Simulation summary

β-silicon nitride in P6_3/m, hexagonal, Mg–Al defect pair (MgSi–AlSi), in its lowest form at each charge by HSEsol (remark: the supercell may bias an open shell's anisotropy; not checked against measurements) => lowest principal value of the elastic dipole (positive if it expands the crystal) (charge 0) 8.6 eV, middle principal value of the elastic dipole (positive if it expands the crystal) (charge 0) 12.8 eV, highest principal value of the elastic dipole (positive if it expands the crystal) (charge 0) 28.9 eV
fluorite calcium fluoride, vacancy–Na defect pair (VF–NaCa), in its lowest form at each charge by DD-r2SCAN (remark: not checked against measurements) => lowest principal value of the elastic dipole (positive if it expands the crystal) (charge 0) -0.7 eV, middle principal value of the elastic dipole (positive if it expands the crystal) (charge 0) -0.1 eV, highest principal value of the elastic dipole (positive if it expands the crystal) (charge 0) -0.1 eV
monoclinic zirconia in P2_1/c, monoclinic, Sr–N defect pair (SrZr–NO), in its lowest form at each charge by DD-r2SCAN (remark: the supercell may bias an open shell's anisotropy; not checked against measurements) => lowest principal value of the elastic dipole (positive if it expands the crystal) (charge +2, Fermi level at the valence band top) 14.2 eV, middle principal value of the elastic dipole (positive if it expands the crystal) (charge +2, Fermi level at the valence band top) 17.5 eV, highest principal value of the elastic dipole (positive if it expands the crystal) (charge +2, Fermi level at the valence band top) 26.7 eV
diamond-cubic germanium, S–Al defect pair (SGe–AlGe), in its lowest form at each charge by DD-r2SCAN => lowest principal value of the elastic dipole (positive if it expands the crystal) (charge 0) -1.9 eV, middle principal value of the elastic dipole (positive if it expands the crystal) (charge 0) 4.4 eV, highest principal value of the elastic dipole (positive if it expands the crystal) (charge 0) 4.4 eV